AsGa, (Ga_As + Mg_Ga) complex, charge +3, atom: Ga with 3 As at 2.40 to 2.49 Å and 1 Mg at 2.77 Å, 2.7 Å from the defect by r2SCAN ΔSCF (remark: such values missed their lab check, which had only other elements; one k-point can split like atoms by about 0.3 eV; less sure, as charge may have moved towards the hole) => core-level Ga 2p binding-energy shift (relative to the perfect crystal) 0.58 eV, final-state (screening) part of the Ga 2p shift (relative to the perfect crystal) -0.32 eV
amorphous Ga-Zn mixed oxide with a molar Ga-to-Zn ratio of 1:2, Ga atom (with a share of the trapped electrons; neighbours O at 1.90, 1.96 and 1.97 Å; nearest metal Zn at 2.38 Å; 2.71 Å from the defect) at an O vacancy holding one H (charge -1; as H on metal; the missing O was bonded to 1 Ga and 2 Zn; nearest metals Zn at 1.3 Å, Zn at 2.0 Å, Ga at 2.7 Å, Ga at 3.2 Å and Ga at 3.4 Å) by LAK ΔSCF on r2SCAN geometries (remark: not checked against measurements; a learned potential made the glass; metals trap two of the electrons, and in HSE06 such forms are almost never as stable as charge +1; without the cell's charged background, about 0.2 eV higher per unit of positive charge) => core-level Ga 2p binding-energy shift (relative to its element's mean in the defect-free film) -0.55 eV
GaN, (Zn_Ga + V_N) complex, charge 0, atom: Ga with 3 N at 1.95 to 1.96 Å, 1.9 Å from the defect by PBEsol ΔSCF on r2SCAN geometries (remark: such values missed their lab check, which had only other elements) => core-level Ga 2p binding-energy shift (relative to the perfect crystal) 0.19 eV